Computed values

| Compound | Symmetry | Case | Functional | Remark | Result |
|---|---|---|---|---|---|
| α-cristobalite SiO₂(101) with single silanols (one OH per surface Si) at 4.9 per nm² | - | reaction O-Sb(NMe2)2* + H2O → O-Sb(NMe2)(OH)* + HNMe2 (co-reactant's ligand exchange; following O-H* + Sb(NMe2)3 → O-Sb(NMe2)2* + HNMe2; the grafted Sb is bonded to one O of the surface), 1.63 nm² cell | rev-vdW-DF2//r2SCAN+rVV10 | not checked against measurements; other bonds change too | E_rxn (separated products vs. separated reactants) -0.26 eV; reaction energy from separated reactants to adsorbed products, before desorption -0.68 eV; desorption energy of the gaseous product 0.42 eV |
| hydroxylated monoclinic HfO₂(-111) surface bearing 2.3 terminal OH and 2.3 bridging OH per nm² | - | reaction OH* + H2O2 → OOH* + H2O (surface group's replacement), 1.31 nm² cell | HSE06-D3(BJ)//r2SCAN+rVV10 | not checked against measurements; the reference surface relaxed to a lower form; the surface rearranged as it relaxed | energy of reaction ΔE_r (reactants and products both separated) -0.13 eV; ΔE_rxn (separated reactants → separated products, best site found) -0.30 eV; reaction energy from isolated reactants to adsorbed products (before desorption) -1.20 eV; desorption energy of the gas-phase product 1.07 eV |
| amorphous Ga₂O₃ | - | O atom (bonded to 3 Ga; 3.91 Å from the defect) at an O vacancy holding one H (charge +1; as H on metal; the missing O was bonded to 3 Ga; nearest metals Ga at 1.7 Å, Ga at 1.9 Å, Ga at 2.3 Å, Ga at 3.0 Å and Ga at 3.7 Å) | DFT (r2SCAN) | such values missed their lab check; a learned potential made the glass | ¹⁷O quadrupole coupling constant (C_Q) 4.71 MHz; quadrupolar asymmetry parameter η_Q 0.64 |
| clean Cu(111) | - | O atom (bonded to C and Ge) of intact adsorbed Ge(OMe)4, coverage 1.14 per nm² | PBEsol ΔSCF on r2SCAN+rVV10 geometries | its lab check passed, but had no case like this; at best metastable, as a reacted form is lower; the hole is probably overscreened in this small cell | O 1s binding energy (referenced to the Fermi level, calibrated to one measured line) 531.16 eV |
| Ti dopant on the Ga sublattice at the (21-30)-plane 180° domain wall in wurtzite GaN | - | an IDB* with a kink every 2½ cells, whose step moves those kinks, charge +1, one defect per 87 Å² of wall | PBEsol on r2SCAN+rVV10 geometries | not checked against measurements; uncorrected for its images' field, which can attract the wall | binding energy of the defect to the domain wall, positive for attraction 0.192 eV; defect energy offset between the two domains, magnitude 0.000 eV |
| antipolar orthorhombic Pbca ZrO₂ with cation fractions of 6.25% magnesium and 6.25% molybdenum | - | stress-free, one quasi-random Zr28Mg2Mo2O64 cell | r2SCAN+rVV10 | - | ECN of O 3.3; average bond length l_av of O 2.123 Å |
| tetragonal germanium oxide | - | Ga_Ge–v_O center, charge 0, spin 1/2, about Cs symmetry, nucleus: O with 3 Ge at 1.85 to 1.94 Å, 3.32 Å from the atom with the most spin, mean of 2 alike | hybrid DFT (HSE06) | this charge is never the stable one | smallest-magnitude principal value of the ¹⁷O hyperfine tensor -14.5 MHz; ¹⁷O HFC principal value A_ii (second largest in magnitude) -14.7 MHz; ¹⁷O principal hyperfine coupling constant (largest in magnitude) -23.6 MHz; core-polarization contribution to the ¹⁷O isotropic hyperfine coupling constant 1.95 MHz |
| amorphous indium gallium oxide with an atomic In:Ga ratio of 2:1 | - | O atom (bonded to 4 In; to 3 In without the defect; 3.80 Å from the defect) at an O vacancy with one H 2.6 Å away (charge -1; as H on metal; the missing O was bonded to 3 In and 1 Ga; the metals nearest to the vacant site are In at 1.7 Å, Ga at 2.2 Å, In at 2.2 Å, Ga at 2.5 Å and Ga at 3.5 Å) | DFT (r2SCAN) | such values missed their lab check; a learned potential made the glass; metals trap two of the electrons, and in HSE06 such forms are almost never as stable as charge +1 | ¹⁷O quadrupole coupling constant (C_Q) 3.22 MHz; quadrupolar asymmetry parameter η_Q 0.75 |
| rhombohedral barium titanium oxide | R3m | Si_Ba defect | DFT (r2SCAN) | - | silicon Bader net charge at a total defect charge of +2 3.25 e; silicon Bader net charge at a total defect charge of 0 1.75 e |
| interstitial oxygen in amorphous indium zinc oxide (In:Zn = 2:1) | - | - | DD-PBE0 | a learned potential made the glass; not checked against measurements; it may sooner change its charge at most sites; a lower hop is often missed | standard deviation over sites of the lowest single-hop barrier (charge -2, the spare oxide ion moves on) 0.34 eV; standard deviation over sites of the lowest single-hop barrier (charge 0, the O-O bond passes to another pair of O) 0.30 eV |
| wurtzite aluminium nitride | - | Sc_Al–Nᵢ center, charge +1, spin 1, about Cs symmetry, nucleus: N with 1 N at 1.26 Å, 2 Al at 1.91 Å and 1 Sc at 2.44 Å, part of the defect, 1.26 Å from the atom with the most spin | hybrid DFT (HSE06) | - | ¹⁴N principal hyperfine coupling constant (smallest in magnitude) -11.0 MHz; ¹⁴N A-tensor eigenvalue of intermediate magnitude 11.2 MHz; A(¹⁴N) principal value (largest in magnitude) 25.6 MHz; core contribution to A_iso(¹⁴N) -18.8 MHz |
| carbon | Fd-3m | Au_C defect, charge -1, spin 1, about C3v symmetry, nucleus: C with 3 C at 1.48 to 1.49 Å and 1 Au at 1.89 Å, 1.89 Å from the atom with the most spin | hybrid DFT (HSE06) | - | principal ¹³C hyperfine coupling constant of smallest magnitude -3.36 MHz; A(¹³C) principal value (second largest in magnitude) -3.36 MHz; ¹³C hyperfine tensor eigenvalue with the largest absolute value -7.08 MHz; core spin-polarisation contribution to the ¹³C Fermi contact term 0.45 MHz |
| Ta at the Cu(111)/α-quartz SiO₂(0001) coincidence interface with O-terminated SiO₂ | - | most stable site, one solute atom per 0.66 nm², matched at 4:1 surface cells, rotated by 0°, SiO2 strained by 2.8% and 2.8% | DFT (r2SCAN) | an idealized interface, with no sites tried inside the SiO2 | nearest O neighbour distance from the Ta solute 1.83 Å; nearest Cu neighbour distance from the Ta solute 2.45 Å; Ta solute charge from Bader analysis 2.38 e; local magnetic moment of the Ta solute from Hirshfeld analysis 0.00 μ_B; Voronoi volume V_V of solute Ta 11.5 Å3 |
| hydroxylated α-Al₂O₃(0001) surface bearing 5.1 terminal OH and 5.1 bridging OH per nm² | - | reaction O-H* + InMe3 → O-InMe2* + CH4 (first ligand exchange), 1.37 nm² cell | transition-state theory on rev-vdW-DF2//r2SCAN+rVV10 | r2SCAN+rVV10 missed its lab check on barriers | log10 surface reaction rate constant (s⁻¹, from the adsorbed state, 300 °C) 9.3; log10 surface reaction rate constant (s⁻¹, from the adsorbed state, 400 °C) 9.8 |
| B diffusion along the Σ11 (332)[1-10] symmetric tilt grain boundary in bcc Mo | - | - | DFT-PBEsol | the same calculation in r2SCAN missed its lab check | energy of B in the substitutional position above its ground-state configuration there 0.89 eV; interstitial B energy relative to the most stable B site there 0.00 eV |
| bare wurtzite ZnO(10-10) | - | reaction SiH3* → SiH2* + H* (further dissociation; following SiH3(NiPr2) → SiH3* + NiPr2*; the grafted Si is bonded to one O of the surface), 1.34 nm² cell | r2SCAN+rVV10 | - | H-Zn bond length of the newly formed bond in the product 1.54 Å; Si-O bond length of the newly formed bond in the product 1.67 Å |
| RuTi | Pm-3m | vacancy-assisted sodium migration, on Ti's site, paired with a vacancy of Ti | PBEsol on r2SCAN geometries | not checked against measurements; an upper bound; activation energies built on it missed their lab check | activation energy for migration in three dimensions 2.56 eV; maximum saddle-point energy of the dopant-moving jumps, with the lowest dopant–vacancy pair as zero 1.44 eV |
| O vacancy near the a-Al₂O₃/ZnO(11-20) interface | - | 5.5 Å into the ZnO from interface 1, total charge 0, reaction: the O vacancy + H2 → 2 H on its cations | HISS + transition-state theory with a kT/h prefactor | one path at one site in one model; not checked against measurements | log10 of the ZPE-corrected forward rate constant in s⁻¹ at 125 °C 7.9; log10 of the ZPE-corrected forward rate constant in s⁻¹ at 400 °C 10.2; log10 of the ZPE-corrected reverse rate constant in s⁻¹ at 125 °C -9.7; log10 of the ZPE-corrected reverse rate constant in s⁻¹ at 400 °C -0.2 |
| cobalt monoaluminide | Pm-3m | in shear on (001) along [100], other stresses relaxed | DFT (r2SCAN) | run without spin, though a magnetic state lies lower at the highest stress | Cauchy shear stress at 1.4% shear strain 2.31 GPa; Cauchy shear stress at 3.5% shear strain 5.75 GPa; Cauchy shear stress at 7% shear strain 11.3 GPa; Cauchy shear stress at 10.5% shear strain 16.5 GPa; Cauchy shear stress at 14% shear strain 21.1 GPa; Cauchy shear stress at 17.5% shear strain 25.0 GPa |
| clean Ru(0001) | - | C atom (bonded to H and 2 C, and to 2 Ru of the surface) of intact adsorbed Mo(C6H6)2, coverage 0.99 per nm² | r2SCAN ΔSCF on r2SCAN+rVV10 geometries | not checked against measurements; partly dissociated, with a bond stretched by over 18%; at best metastable, as a reacted form is lower | core-level C 1s binding-energy shift (relative to C bonded to H, 2 C and Mo in gaseous Mo(C6H6)2, after adding the adsorbate-free surface's work function) -0.23 eV; initial-state part of the C 1s shift (relative to C bonded to H, 2 C and Mo in gaseous Mo(C6H6)2, after adding the adsorbate-free surface's work function) 2.32 eV; final-state (screening) part of the C 1s shift (relative to C bonded to H, 2 C and Mo in gaseous Mo(C6H6)2, after adding the adsorbate-free surface's work function) -2.55 eV |
| gold dialuminide | Fm-3m | vacancy-assisted cadmium migration, on Al's site, paired with a vacancy of Al | optB86b-vdW on r2SCAN geometries | not checked against measurements | impurity–vacancy binding energy (positive if attractive) 0.06 eV |
| pristine Si(001)(2×1) | - | band of the rock of SnH3 bonded to Ge (2 modes per cell) at the reacting site after the step SnH4(g) → SnH3* + H* (at neighbouring atoms of two dimers in one row (bare Ge and bare Ge)), 2.4 nm² cell | rev-vdW-DF2 | the product may have lower forms | ω_harm (intensity-weighted mean) 360 1/cm |
| anatase TiO2 | I41/amd | Y on Ti's site, charge 0, spin 1/2, about C2v symmetry, nucleus: Y with 6 O at 2.12 to 2.33 Å, part of the defect, 2.33 Å from the atom with the most spin | PBEsol on HSE06 geometries | a lower, rearranged state exists | local spin population from Voronoi analysis -0.001 electrons |
| amorphous In-Ga-Zn oxide (In:Ga:Zn = 1:1:2) | - | mean spectrum of 8 random O atoms, defect-free, quenched sample 5, 1 eV broadening, energy scale calibrated to ZnO's measured peak | LAK with a full core hole on r2SCAN geometries | such values missed their lab check; a learned potential made the glass | oxygen K-edge photoabsorption onset (defined by σ reaching 0.25 Mb) 532.23 eV; E_centroid (O K-edge XAS, 528–548 eV) 538.46 eV; E_peak of the O K-edge absorption (single peak) 534.8 eV |
| SiH₃SiH₂ on acac-precovered Rh(211) (1.7 acac/nm²) | - | 1.78 nm² cell, acac: acetylacetonate | RPBE//rev-vdW-DF2 | the same calculation in rev-vdW-DF2 missed its lab check on clean surfaces; an adsorbed state may be short-lived; the clean surface was searched harder than the layer; the clean surface's cell may differ in width | change in adsorption energy relative to the clean surface (positive = weaker binding) 1.06 eV |
| amorphous indium gallium oxide with an atomic In:Ga ratio of 1:2 | - | O atom (bonded to 3 Ga; 3.03 Å from the defect) at an O vacancy with one H 2.3 Å away (charge -1; as H on metal; the missing O was bonded to 1 In and 3 Ga; the metals nearest to the vacant site are Ga at 1.6 Å, Ga at 1.7 Å, Ga at 2.3 Å, In at 2.7 Å and Ga at 3.3 Å) | DFT (r2SCAN) | such values missed their lab check; a learned potential made the glass; metals trap two of the electrons, and in HSE06 such forms are almost never as stable as charge +1 | ¹⁷O quadrupole coupling constant (C_Q) 5.22 MHz; quadrupolar asymmetry parameter η_Q 0.17 |
| Ni2Si | Pnma | Ar trapped at a vacancy of Ni, the lowest of the inequivalent Ni sites, Ar next to 10 Ni and 6 Si, including the vacancy's formation, Ar taken from Ar gas, removed Ni referred to the pure element | DFT (r2SCAN) | not checked against measurements | solution energy E_sol excluding zero-point energy 9.24 eV; ZPE-corrected solution energy 9.29 eV |
| Si–Si bond scission in Si(SiH₃)₂F-SiH₃ (Si cluster model) by aqueous F⁻ in the presence of NH₄⁺ | - | 3 further explicit waters, etchant at 1 mol/L, its parts already together, associative path | ωB97M-V/SMD//B3LYP-D4 | this method missed its lab check; B3LYP-D4 and ωB97M-V disagree, so the saddle may be misplaced | electronic part (gas phase) of the Gibbs activation barrier at 25 °C 42.3 kJ/mol; implicit solvation term in ΔG‡ (25 °C) -12.7 kJ/mol; ΔZPE‡ at 25 °C -7.6 kJ/mol; thermal enthalpy contribution to the Gibbs free energy of activation at 25 °C 1.9 kJ/mol; ΔG‡ − ΔH‡ at 25 °C (entropic term, −TΔS‡) 51.5 kJ/mol |
| zinc-blende gallium(III) antimonide | F-43m | Se_Sb defect | r2SCAN+rVV10 | - | selenium Bader net charge at a total defect charge of +1 -0.78 e; selenium Bader net charge at a total defect charge of 0 -0.76 e |
| shorted capacitor of monoclinic (P21/c) ZrO2 (001) between RuAl(110) electrodes | - | 8 cation planes thick, clamped to the polar phase's lattice, twofold axis a along the polar phase's long axis, CsCl-type RuAl strained to fit the film, abrupt single-domain model | spin-polarized r2SCAN+rVV10 on geometries relaxed without spin | not checked against measurements | E − E_polar for the same capacitor stack -31 meV per formula unit |
| wurtzite gallium mononitride | P6₃mc | Sn_Ga–Nᵢ center, in its lowest form at each charge | DD-r2SCAN | the pair may not be bound; not checked against measurements | V_rel (q = +2, E_F = VBM) 19.8 Å3; relaxation volume for q = +2, E_F at the CBM 31.9 Å3; change in formation energy per unit tensile biaxial strain in the (001) plane for charge state +2 with the Fermi level at the valence band maximum -509 meV/%; minimum ∂E_form/∂ε over orientations, uniaxial tension along [100] with lateral relaxation, charge state +2, Fermi level at E_v -197 meV/%; maximum strain derivative of the defect formation energy over orientations, uniaxial tension along [100], charge state +2, Fermi level at the VBM -120 meV/% |
| NO occupying one Se site in an unsupported 1T-phase PtSe₂ monolayer | - | - | rev-vdW-DF2 | - | stable charge state at midgap Fermi level 0.00 e |